r²SCAN gives the manganese lead arsenide MnPbAs (P4/nmm) a mean atomic volume of 23.5 A^3/atom.
r²SCAN+U gives the sodium iron titanium oxide NaFeTi$_3$O$_8$ (Cm) a calculated density of 4.00 g/cm3 and an energy relative to competing phases of 1 meV atom⁻¹. Experimentally, NaFeTi3O8 (freudenbergite, C2/m) has a density of 3.97 g/cm³ (calculated from X-ray cell).
r²SCAN+rVV10 predicts that the thallium cadmium tin selenide Tl$_2$CdSnSe$_4$ (C2/c) has a formation energy from the elements of -0.52 eV/atom.
r²SCAN gives ScVRe intermetallic (Cmcm) a mean atomic volume of 16.9 A^3/atom.